Simulation summary

crystal; symmetry; functional; hyperbolic spectral bandwidth Δ(ħω) [eV]; mean imaginary part of the interband dielectric function from 800 to 2500 nm
Ba2AgZn3Al4; P-4m2; DFT-r2SCAN; 0.00; 26
monoclinic Y₃GeTe₂; C2/c; r2SCAN+rVV10; 0.00; 3.4